First-principles data

At the LAK with a full core hole on r²SCAN geometries level, an O atom (of a hydroxyl; neighbours Ga at 1.89 Å (which has 5 O), In at 2.27 Å (6 O), Ga at 2.31 Å (5 O); H at 1.002 Å; 1.0 Å from the defect) at interstitial H (charge +1; as a hydroxyl; nearest metals Ga at 2.5 Å, Ga at 2.6 Å, Ga at 2.7 Å, In at 2.8 Å and Zn at 2.8 Å) in a-InGaZnO$_{4}$ obtained at a quenching rate of 270 K ps⁻¹ (1 eV smearing, energy calibration from the experimental ZnO peak position) (remark: not checked against measurements; a learned potential made the glass) shows a maximum cross-section σ$_{max}$ of the 1st of 2 O K-edge absorption peaks of 0.79 Mb and an O K-edge XAS intensity at the top of peak 2 of 2 (as a cross section) of 1.32 Mb.
According to LAK with a full core hole on r²SCAN geometries, an O atom (neighbours Ga at 1.89 Å (which has 3 O), Ga at 1.98 Å (5 O), Ga at 2.06 Å (5 O); 3.02 Å from the defect) at an O vacancy (charge 0; the missing O was bonded to 3 Ga and 1 Zn; nearest metals Ga at 1.4 Å, Ga at 1.8 Å, Zn at 2.6 Å, Ga at 2.8 Å and Ga at 3.5 Å) in gallium zinc oxide (amorphous, 5 Ga per 1 Zn) (1 eV smearing, energy calibration from the experimental ZnO peak position) (remark: not checked against measurements; a learned potential made the glass; includes a lasting rearrangement of the glass) has a maximum cross-section σ$_{max}$ of the 1st of 3 O K-edge absorption peaks of 0.88 Mb, an O K-edge XAS intensity at the top of peak 2 of 3 (as a cross section) of 1.00 Mb and an O K-edge XANES peak cross-section (peak 3 of 3) of 0.36 Mb.
At the r²SCAN with a full core hole level, an O atom (neighbours Ga at 1.85 Å (which has 4 O), Ga at 1.97 Å (5 O), In at 2.25 Å (6 O), In at 2.63 Å (6 O)) in a-In–Ga–Zn–O with cation ratio In:Ga:Zn = 3:2:1 (melt-quench model no. 3, without defects, 1 eV smearing, energy calibration from the experimental ZnO peak position) (remark: not checked against measurements; a learned potential made the glass) shows a σ$_{peak}$ of the O K-edge absorption (single peak) of 1.35 Mb.
According to LAK with a full core hole on r²SCAN geometries, an O atom (neighbours Ga at 2.03 Å (which has 5 O), Zn at 2.03 Å (4 O), Zn at 2.07 Å (4 O), Zn at 2.12 Å (4 O)) in gallium zinc oxide (amorphous, 1 Ga per 5 Zn) (melt-quench model no. 6, without defects, 1 eV smearing, energy calibration from the experimental ZnO peak position) (remark: not checked against measurements; a learned potential made the glass) has a σ$_{peak}$ of the O K-edge absorption (single peak) of 1.26 Mb.
According to r²SCAN with half a core hole, an O atom (neighbours Ga at 1.83 Å (which has 4 O), Ga at 1.88 Å (4 O), Zn at 2.02 Å (4 O)) in a-In–Ga–Zn–O with cation ratio In:Ga:Zn = 1:3:2 (melt-quench model no. 5, without defects, 1 eV smearing, energy calibration from the experimental ZnO peak position) (remark: not checked against measurements; a learned potential made the glass) has a maximum cross-section σ$_{max}$ of the 1st of 2 O K-edge absorption peaks of 1.19 Mb and an O K-edge XAS intensity at the top of peak 2 of 2 (as a cross section) of 0.50 Mb.
At the LAK with a full core hole on r²SCAN geometries level, an O atom (neighbours Zn at 1.93 Å (which has 5 O), Zn at 1.97 Å (4 O), Zn at 1.98 Å (4 O), Zn at 1.98 Å (4 O)) in indium zinc oxide (amorphous, 1 In per 2 Zn) (melt-quench model no. 3, without defects, 1 eV smearing, energy calibration from the experimental ZnO peak position) (remark: not checked against measurements; a learned potential made the glass) shows a maximum cross-section σ$_{max}$ of the 1st of 5 O K-edge absorption peaks of 0.94 Mb, an O K-edge XAS intensity at the top of peak 2 of 5 (as a cross section) of 0.92 Mb, an O K-edge XANES peak cross-section (peak 3 of 5) of 0.45 Mb, an O K-edge XAS peak cross-section (peak 4 of 5) of 0.60 Mb and an O K-edge XAS peak cross-section (peak 5 of 5) of 0.61 Mb.
According to r²SCAN with a full core hole, an O atom (neighbours Ga at 1.86 Å (which has 4 O), Ga at 1.93 Å (5 O), In at 2.06 Å (5 O); 3.76 Å from the defect) at an O vacancy (charge 0; the missing O was bonded to 3 Ga; nearest metals Ga at 1.5 Å, Ga at 1.6 Å, Ga at 2.3 Å, In at 3.5 Å and Ga at 3.7 Å) in indium gallium oxide (amorphous, 1 In per 5 Ga) (1 eV smearing, energy calibration from the experimental ZnO peak position) (remark: not checked against measurements; a learned potential made the glass) has a maximum cross-section σ$_{max}$ of the 1st of 2 O K-edge absorption peaks of 1.28 Mb and an O K-edge XAS intensity at the top of peak 2 of 2 (as a cross section) of 0.53 Mb.
At the r²SCAN with a full core hole level, an O atom (neighbours Zn at 2.01 Å (which has 4 O), Zn at 2.09 Å (5 O), In at 2.16 Å (6 O), In at 2.30 Å (6 O)) in a-In–Ga–Zn–O with cation ratio In:Ga:Zn = 2:1:3 (melt-quench model no. 1, without defects, 1 eV smearing, energy calibration from the experimental ZnO peak position) (remark: not checked against measurements; a learned potential made the glass) shows a maximum cross-section σ$_{max}$ of the 1st of 2 O K-edge absorption peaks of 1.44 Mb and an O K-edge XAS intensity at the top of peak 2 of 2 (as a cross section) of 0.73 Mb.
At the r²SCAN with half a core hole level, an O atom (neighbours Ga at 1.91 Å (which has 3 O), Ga at 1.98 Å (5 O), Zn at 2.03 Å (4 O), In at 2.29 Å (6 O); 2.97 Å from the defect) at an O vacancy (charge 0; the missing O was bonded to 1 In, 1 Ga and 1 Zn; nearest metals Ga at 1.6 Å, In at 1.6 Å, Zn at 2.0 Å, In at 3.3 Å and Zn at 3.4 Å) in a-In–Ga–Zn–O with cation ratio In:Ga:Zn = 2:1:2 (1 eV smearing, energy calibration from the experimental ZnO peak position) (remark: not checked against measurements; a learned potential made the glass) shows a maximum cross-section σ$_{max}$ of the 1st of 2 O K-edge absorption peaks of 0.89 Mb and an O K-edge XAS intensity at the top of peak 2 of 2 (as a cross section) of 1.06 Mb.
At the r²SCAN with half a core hole level, an O atom (neighbours Zn at 2.00 Å (which has 5 O), Zn at 2.01 Å (4 O), In at 2.03 Å (4 O), Zn at 2.08 Å (4 O)) in indium zinc oxide (amorphous, 1 In per 5 Zn) (melt-quench model no. 6, without defects, 1 eV smearing, energy calibration from the experimental ZnO peak position) (remark: not checked against measurements; a learned potential made the glass) shows a maximum cross-section σ$_{max}$ of the 1st of 3 O K-edge absorption peaks of 0.95 Mb, an O K-edge XAS intensity at the top of peak 2 of 3 (as a cross section) of 0.89 Mb and an O K-edge XANES peak cross-section (peak 3 of 3) of 0.59 Mb.
According to r²SCAN with a full core hole, an O atom (neighbours Zn at 1.95 Å (which has 4 O), In at 2.12 Å (6 O), In at 2.14 Å (5 O), In at 2.29 Å (6 O)) in a-In–Ga–Zn–O with cation ratio In:Ga:Zn = 1:1:2 (melt-quench model no. 7, without defects, 1 eV smearing, energy calibration from the experimental ZnO peak position) (remark: not checked against measurements; a learned potential made the glass) has a maximum cross-section σ$_{max}$ of the 1st of 3 O K-edge absorption peaks of 0.85 Mb, an O K-edge XAS intensity at the top of peak 2 of 3 (as a cross section) of 0.80 Mb and an O K-edge XANES peak cross-section (peak 3 of 3) of 0.64 Mb.
At the r²SCAN with half a core hole level, an O atom (neighbours Ga at 1.81 Å (which has 4 O), Ga at 1.96 Å (5 O), In at 2.08 Å (6 O)) in indium gallium oxide (amorphous, 2 In per 1 Ga) (melt-quench model no. 1, without defects, 1 eV smearing, energy calibration from the experimental ZnO peak position) (remark: not checked against measurements; a learned potential made the glass) shows a maximum cross-section σ$_{max}$ of the 1st of 2 O K-edge absorption peaks of 0.98 Mb and an O K-edge XAS intensity at the top of peak 2 of 2 (as a cross section) of 1.08 Mb.